DFT results

According to DFT-r2SCAN, near-interfacial V_O defect with one N atom added, a-Al2O3 on a-InGaZn4O7 (2.2 Å from interface 1 on the amorphous InGaZn4O7 side) (remark: one site in one model; shallow levels aren't counted; the defect moves or rebonds away from this site; includes a wider rearrangement of the stack; a more oxidized form may be more stable) has an equilibrium trap charge state with EF at Ev of a-InGaZn4O7 of 5 e.
According to DFT-r2SCAN, a regular O atom (as a self-trapping site) near the interface of amorphous HfO2 on amorphous InGaZn4O7 (at a depth of 3.6 Å in amorphous HfO2 from interface 2, 3-fold coordinated by Hf) (remark: one site in one model; shallow levels aren't counted) has an equilibrium trap charge state with EF at Ev of a-InGaZn4O7 of 1 e and a stable charge state with the Fermi level at the conduction band minimum of a-InGaZn4O7 of 0.00 e.